crystal	symmetry	case	method	remark	result
Sn2Ge5 (tin germanide)	P1, No. 1	neutral Sn vacancy (site 2 of 4), 28-atom cell	r²SCAN+SOC	-	density of states within about 0.4 eV of the Fermi energy 0.245 states/eV per atom
La2Pt3NiSi4 (lanthanum platinum nickel silicide)	P-4m2, No. 115	-	HSE06	-	density of states within about 0.4 eV of the Fermi energy 0.407 states/eV per atom
Sr-Au-Cu compound SrAu11Cu	P-1, No. 2	neutral Au vacancy (next to 10 Au), 26-atom cell	HISS	-	density of states within about 0.4 eV of the Fermi energy 0.206 states/eV per atom
Mn4CrO8 (manganese chromium oxide)	C2/m, No. 12	-	OFR2	not the ground state	density of states within about 0.4 eV of the Fermi energy 0.247 states/eV per atom; degree of spin polarisation around EF -32.61 %; maximum local spin moment 4.329 Bohr magnetons
VNi14Ge (vanadium nickel germanide)	P4/mmm, No. 123	-	rVV10	-	density of states within about 0.4 eV of the Fermi energy 1.412 states/eV per atom; degree of spin polarisation around EF -30.54 %; maximum local spin moment 0.558 Bohr magnetons
Mg-Sc-Pd compound MgSc2Pd3	P-3m1, No. 164	-	vdW-DF3-opt1	-	density of states within about 0.4 eV of the Fermi energy 0.585 states/eV per atom
Ti6Cr2C3N5	P1, No. 1	-	r²SCAN+rVV10	-	density of states within about 0.4 eV of the Fermi energy 0.248 states/eV per atom; degree of spin polarisation around EF -30.75 %; maximum local spin moment 2.216 Bohr magnetons
Ca-Pt-Zn compound Ca2Pt3Zn	R-3m, No. 166	neutral H interstitial defect, 24-atom cell	HSE06	-	density of states within about 0.4 eV of the Fermi energy 0.256 states/eV per atom
Y2CoNiO6	R-3	-	PBEsol	doubtful: the moment doesn't fit the electron count, so bands are partly filled on this k-mesh	density of states within about 0.4 eV of the Fermi energy 0.569 states/eV per atom; degree of spin polarisation around EF -13.61 %; maximum local spin moment 0.595 Bohr magnetons
EuHgSnS4	Ama2	-	PBEsol	-	density of states within about 0.4 eV of the Fermi energy 1.321 states/eV per atom; degree of spin polarisation around EF 88.18 %; maximum local spin moment 6.748 Bohr magnetons
Nb5WCN5	Cm, No. 8	neutral N vacancy (site 3 of 5), 36-atom cell	TASK	-	density of states within about 0.4 eV of the Fermi energy 0.212 states/eV per atom
VCrPd6	P4/mmm	neutral C interstitial, 32-atom cell	HSEsol	-	density of states within about 0.4 eV of the Fermi energy 0.499 states/eV per atom; degree of spin polarisation around EF 30.16 %; net μ_spin per cell 19.64 Bohr magnetons; maximum local spin moment 3.551 Bohr magnetons